DFT results

SevenNet-l3i5 (machine-learned potential) predicts that LaRu₃GeSi (P6/mmm, no. 191) (remark: doubtful) has an energy relative to the P-6c2 ordering of -20.24 meV atom⁻¹.